Compound	Space group	Case	Method	Remark	Result
As substitution for Si at the (114)[11̄0] symmetric tilt GB in C11b-type MoSi₂	-	substitutional at the most open Si site, one solute per 0.81 nm²	DFT (r2SCAN)	not checked against measurements	segregation energy from a substitutional site in bulk MoSi2 (negative if bound) -0.42 eV
gaseous GaCl(NMe2)	-	name: chloro(dimethylamido)gallium	B2GP-PLYP-D3(BJ)//ωB97X-D3(BJ)	not checked against measurements	vertical ionization energy 8.47 eV; adiabatic ionization energy 7.18 eV; vertical electron affinity 1.65 eV; adiabatic electron affinity 2.30 eV; anion vertical detachment energy 2.85 eV
dissociation of adsorbed NH₃ into adsorbed NH₂ and H on CO-precovered Mo(110) (12.5 CO per nm²)	-	lateral cell area: 1.12 nm²	RPBE//rev-vdW-DF2	not checked against measurements; the products may have a lower form, or attract	reaction energy (each species adsorbed separately) 0.40 eV
amorphous organosilicate dielectric (SiCOH) with a CH₂ bridge fraction of 0.25 (model composition Si₃₂C₁₆O₄₈H₃₂)	-	reaction Si-C + H2O → Si-OH + H-C of one molecule with one Si-C bond, for one representative 1.86 Å Si–C bond, attacked Si coordinated by 2 O and 2 C, leaving C by 2 H and 2 Si, at 108°, 110° and 118° to the breaking bond	PBE0-D3(BJ) on r²SCAN+rVV10 geometries	barely checked against measurements; the glass is a bond-switching model; probably about 0.2 eV too low, to judge by coupled cluster on molecules	transition-state energy (relative to the free gas and the empty glass) 2.06 eV; activation barrier (from the molecule's lowest state beside the bond) 2.56 eV
Ge(100)-(2×1), with one H on each dimer atom	-	reaction Ge-H* + HfCl4 → Ge-Cl* + HfHCl3 (ligand's swap with surface hydrogen), 1.28 nm² cell	RPBE//r²SCAN+rVV10	not checked against measurements	adsorption energy before reaction (negative if bound) 0.51 eV; reaction energy (from the separated reactants to the separated products) 1.26 eV; reaction energy (from the separated reactants to the adsorbed products, before desorption) 1.42 eV; desorption energy of the gaseous product -0.16 eV
gas-phase reaction AlF → Al + F	-	-	r²SCAN-D4//PBE0-D3(BJ)	not checked against measurements	bond dissociation enthalpy at 298 K 662.4 kJ/mol
gas-phase electron-impact dissociative ionization e + InH₂(NH₃) → InH₂⁺ + NH₃ + 2e	-	-	ωB97M-V//ωB97X-D3(BJ)	not checked against measurements	thermochemical threshold energy at 0 K 7.24 eV
ZrN (zirconium nitride)	#225	interstitial silver (Agᵢ) diffusion	HSE06 on r²SCAN geometries	not checked against measurements; a hybrid on so coarse a k-mesh is unreliable in a metal	migration barrier (in all three dimensions) 1.56 eV
gas-phase ion-pair dissociation e⁻ + CHI₃ → CI₃⁺ + H⁻ + e⁻	-	-	PBE0-D3(BJ)//ωB97X-D3(BJ)	not checked against measurements	thermochemical threshold energy at 0 K 10.60 eV
anatase TiO₂:C (1 C_Ti per 8 f.u.)	-	stress-free, space group P1, the ideal anatase cell's axes a ≤ b	r²SCAN+rVV10	not checked against measurements; includes local shifts around the defects	mean polar displacement of Ti along a 0.014 Å; mean polar displacement of Ti along b 0.014 Å; mean polar displacement of Ti along c 0.024 Å
diamond cubic Si	Fd-3m	Pt on Si's site next to interstitial C, charge -1, spin 1/2, about Cs symmetry	r²SCAN on HSE06 geometries	-	net spin on all the C atoms 0.58 electrons; net spin on all the Pt atoms 0.00 electrons; net spin on all the Si atoms 0.42 electrons
a-InGaZnO₄ obtained at a quenching rate of 3 K ps⁻¹	-	O atom (bonded to 2 In and 1 Zn at 2.06 to 2.11 Å), quenched sample no. 1, free of defects	r²SCAN with semicore states	such values missed their lab check; a learned potential made the glass	quadrupole coupling C_Q of ¹⁷O 5.74 MHz
Co substituting for Al at the Σ5 (310)[001] symmetric tilt grain boundary in CsCl-type NiAl	-	3.86 solute atoms per nm²	DFT (r2SCAN)	-	shortest Co-Al distance 2.36 Å; shortest Co-Ni distance 2.42 Å; shortest Co-Co distance 2.86 Å; Bader charge of the Co solute -0.30 e; expansion normal to the boundary, relative to the clean one -0.09 Å; magnetic moment of the Co solute 1.79 μB
formation of [Cu(H₂PO₄)₂(H₂O)₄] from [Cu(H₂PO₄)(H₂O)₅]⁺ and H₂PO₄⁻ in aqueous solution with loss of H₂O	-	ligand, in any protonation state: phosphate	LC-ωPBE-D3(BJ)/SMD//B3LYP-D4 with no outer waters	the same calculation in ωB97M-V/SMD missed its lab check; the method's mean absolute error on like measurements is 8.8 log units	log10 of the binding constant at 25 °C 8.6
(0001)-oriented 4H-SiC with bilayer surface steps and an adlayer of H	-	band of the bend of CH bonded to three Si (2 modes per cell) at the reacting site before the step H* + H* → H2(g) (at an atom of a step's edge and the lower terrace's nearest (C-H and Si-H); with very narrow terraces), A_cell = 2.6 nm²	rev-vdW-DF2	-	harmonic wavenumber (intensity-weighted mean) 947 cm-1
pair of neutral Ge and Pt atoms in vacuum	-	zero of energy at infinitely separated atoms, lowest electronic state obtained	scalar-relativistic MP2	not checked against measurements	interaction energy (0.9 Å apart) 313.5 eV
O vacancy with added S near the amorphous SiO₂/amorphous InGaZnO₄ interface (model 2)	-	distance from interface 2 into the amorphous InGaZnO₄: 0.5 Å	HISS	one site in one model; the defect moves or rebonds away from this site; a lower structure may be missing; not checked against measurements	passivation reaction energy (negative if exothermic) exchanging atoms with orthorhombic S8 (Fermi level at mid-gap of amorphous InGaZnO4) 2.08 eV; passivation reaction energy (negative if exothermic) from H2S, releasing H2 (Fermi level at mid-gap of amorphous InGaZnO4) 2.58 eV
the gas-phase dissociative electron attachment e⁻ + SnHMe2 → SnMe2 + H⁻	-	-	PBE0-D3(BJ)//ωB97X-D3(BJ)	not checked against measurements	thermochemical threshold energy at 0 K 1.36 eV
Ti(N(CH3)2)4 adsorbed on Si-terminated C54-TiSi2(111) precovered with 17.6 Ti per nm²	-	lateral cell area: 1.82 nm²	RPBE//rev-vdW-DF2	the same calculation in rev-vdW-DF2 missed its lab check on clean surfaces; the program warned about an electronic state; it binds differently on the clean surface	change in adsorption energy from the clean surface (positive if weaker) -1.07 eV
2H-WS₂	-	sulfur vacancy defect next to an interstitial hydrogen atom (Vac_S–Hᵢ), 2H polytype, at the measured lattice, charge +1, C3v symmetry, local vibrational mode: the 2nd highest of 2, 2-fold degenerate	RPBE	-	harmonic wavenumber 823 cm-1
pair of neutral Be and W atoms in vacuum	-	stationary Be atom bombarded by W at the stated lab energy, classical treatment, repulsive wall only, lowest state found	scalar-relativistic r²SCAN	not checked against measurements	nuclear stopping cross section (at 2140 eV) 448 eV Å²; nuclear stopping cross section (at 6420 eV) 758 eV Å²; nuclear stopping cross section (at 21399 eV) 1180 eV Å²; nuclear stopping cross section (at 64197 eV) 1570 eV Å²
aqueous cleavage of the Si-O bond of Si(OH)-O at a bridgehead of the cage Si(OSiH2O)3SiH (a cluster model of SiO2) by OH⁻	-	microsolvated by 3 extra waters, 1 mol/L etchant, associative route	ωB97M-V/SMD//B3LYP-D4	this method missed its lab check	gas-phase electronic part of the Gibbs energy barrier at 25 °C 57.6 kJ/mol; continuum solvation part of the Gibbs energy barrier at 25 °C 10.3 kJ/mol; zero-point part of the Gibbs energy barrier at 25 °C -8.8 kJ/mol; thermal enthalpy part of the Gibbs energy barrier at 25 °C -4.2 kJ/mol; entropic (-TΔS) part of the Gibbs energy barrier at 25 °C 8.4 kJ/mol
fluorosilicate glass (SiOF) with 7% F (modelled as Si36F8O68)	-	reaction Si-F + HF → Si-F + HF of one molecule with one Si-F bond, at one 1.58 Å bond picked as typical, with the attacked Si bonded to F at 1.58, O at 1.60, O at 1.61 and O at 1.61 Å, and the leaving F to 1 Si	rev-vdW-DF2 on r²SCAN+rVV10 geometries	not checked against measurements; the glass is a bond-switching model	energy of the molecule beside the bond before it reacts (relative to the free gas and the empty glass) -0.35 eV
a free-standing (101) film of 3 cation layers cut from tetragonal (P42/nmc) ZrO2	-	indexed on a 3.6 × 3.6 × 5.2 Å cell, with 4 × (O replaced by 2 F) on each face per 45 Å² cell	LDA on r²SCAN+rVV10 geometries	not checked against measurements; it may have no barrier to the lower form; only metastable	surface energy (mean of both faces, relative to the crystal and free HF and H2O at 0 K) -0.90 J/m2; energy relative to the bulk monoclinic (P21/c) phase and free HF and H2O at 0 K -369.4 meV per cation; energy change from the bare film (per O replaced by 2 F, taking up HF and giving off H2O, negative if favorable) -1.634 eV; magnitude of the difference between its faces' vacuum levels 0.00 eV
amorphous 3:2:1 indium-gallium-zinc oxide	-	O atom (bonded to 1 In and 2 Ga; 2.59 Å from the defect) at an O vacancy holding one H (charge -1; as H on metal; the missing O was bonded to 3 In and 1 Ga; nearest metals Ga at 2.0 Å, In at 2.3 Å, In at 2.3 Å, In at 2.8 Å and Zn at 3.5 Å)	DFT (r2SCAN)	not checked against measurements; a learned potential made the glass; it may ionize in a larger cell; metals trap two of the electrons, and in HSE06 such forms are almost never as stable as charge +1; includes a lasting rearrangement of the glass; without the cell's charged background, about 0.2 eV higher per unit of positive charge; with the core hole its sign may differ	initial-state O 1s binding-energy shift (relative to its element's mean in the defect-free film) -0.33 eV; initial-state O 1s binding-energy shift (relative to the same atom without the defect) 0.27 eV
joint attack of aqueous HF and H₃O⁺ on cluster-modeled low-k organosilicate (Si(CH₃)₂F-OSiH₃) with Si-O bond rupture	-	3 more waters included explicitly, 1 mol dm⁻³ etchant with its components already associated, proceeds directly with no adduct	PBE0-D3(BJ)/SMD//B3LYP-D4	this method missed its lab check	Gibbs energy of the reactant complex relative to the separated reactants (25 °C) 27.7 kJ/mol; Gibbs energy of the transition state relative to the separated reactants (Si-F forms, Si-O breaks and 3 H transfers, 25 °C) 92.4 kJ/mol; Gibbs energy of the product complex relative to the separated reactants (25 °C) 22.4 kJ/mol
gas-phase dissociation Zn(tBu) → Zn + tBu	-	-	PBE0-D3(BJ)//ωB97X-D3(BJ)	not checked against measurements	bond dissociation energy at 0 K 0.23 eV
gaseous hafnium tetrafluoride (HfF4)	-	F atom (bonded to Hf; one of 4 alike), isolated molecule	RPBE ΔSCF on r²SCAN+rVV10 geometries	its lab check passed, but lacked some of these elements	core-level F 1s binding energy (from the vacuum level, calibrated to one measured line) 692.42 eV; core-level F 1s binding-energy shift (relative to F bonded to H in gaseous HF) -1.89 eV
Ba₃Cd₂As₄ (barium cadmium arsenide)	#12	r2SCAN-relaxed structure, b < c < a	PBEsol + Boltzmann transport with a constant mean free path	not checked against measurements; without dispersion, so weakly bound layers or chains may lie too far apart; its Fermi surface is small, so slight doping could change this greatly; it has a gap, or nearly one, in some functional, so may be no metal	transverse orbital magnetoresistance Δρ/ρ (averaged over three axes, with field times mean free path at 100 T nm) 7.7 %; transverse orbital magnetoresistance Δρ/ρ (averaged over three axes, with field times mean free path at 1000 T nm) 170 %; longitudinal orbital magnetoresistance Δρ/ρ (averaged over three axes, with field times mean free path at 100 T nm) 5.2 %; longitudinal orbital magnetoresistance Δρ/ρ (averaged over three axes, with field times mean free path at 1000 T nm) 67 %
wurtzite AlN	#186	aluminum-site molybdenum (Mo_Al), charge state +3, free-carrier scattering neglected, defect concentration 1 × 10²⁰ cm⁻³, directionally averaged	r²SCAN + T-matrix and Boltzmann transport	this method missed its lab check on dopants that give free carriers; the defect's scattering is probably a little low	lattice thermal conductivity at 300 K (with only the defect's force-constant change) 204 W/(m K)
Ni5Al3	Cmmm	Ni on Al's site paired with one Al vacancy, with the a axis shorter than b	RPBE + transition-state theory with r²SCAN vibrations	the same calculation in r2SCAN missed its lab check on diffusion in compounds; a lower path may exist; a lower form of the defect may exist	log10 of the defect's own diffusion coefficient in cm²/s at 300 °C (along a) -17.6
Ga₂O₃ in the amorphous state	-	O atom (bonded to 3 Ga; 2.66 Å from the defect) at an O vacancy holding one H (charge +1; as H on metal; the missing O was bonded to 3 Ga; nearest metals Ga at 1.8 Å, Ga at 2.0 Å, Ga at 2.9 Å, Ga at 3.0 Å and Ga at 3.4 Å)	HSE06 on r²SCAN geometries	such values missed their lab check; a learned potential made the glass	quadrupole coupling C_Q of ¹⁷O 6.92 MHz